Task: estimate the HSE06 ΔSCF on r2SCAN+rVV10 geometries result for a Ti atom (in C7H11NTi; bonded to N and 5 C, and to 2 O of the surface) of the adsorbed product of the step O-H* + O-Ti(C5H5)(NMe2)2* → (O)2Ti(C5H5)(NMe2)* + HNMe2 (earlier: TiCp(NMe2)3 binds at O-H and loses NMe2 as HNMe2) on surface-hydroxylated anatase TiO2(001) (4.7 OH_t/nm²) (coverage = 0.78/nm2) (remark: its lab check passed, but had no case like this; the real surface's full reconstruction is left out; the product may have lower forms; less sure for a transition metal in a compound).
Answer: core-level Ti 2p3/2 binding-energy shift (relative to the substrate's own line) -1.96 eV

Task: estimate the RPBE ΔSCF on r2SCAN+rVV10 geometries result for a surface Ti atom (bonded to 8 Si, and to F of the adsorbate; level with the adsorbate-free surface's top heavy atom) beside intact adsorbed octafluorocyclobutane on clean C54-TiSi2(001) slab (coverage = 0.64/nm2) (remark: its lab check passed, but had no case like this; the thin slab distorts; the surface is metastable, as it has a lower form; at best metastable, as a reacted form is lower).
Answer: core-level Ti 2p3/2 binding-energy shift (relative to the substrate's own line) 0.45 eV

Q: What does PBEsol ΔSCF on r2SCAN+rVV10 geometries give for a surface Ti atom (bonded to 5 N, and to O of the adsorbate; 0.1 Å below the adsorbate-free surface's top heavy atom; one of 4 alike) beside the adsorbed product of the step W(CO)6 → W(CO)5* + CO* on clean (100) surface of TiN (coverage = 0.86/nm2) (remark: its lab check passed, but had no case like this; the program warned about the relaxation's electronic state; the product may have lower forms)?
A: The core-level Ti 2p3/2 binding-energy shift (relative to the substrate's own line) is 0.19 eV.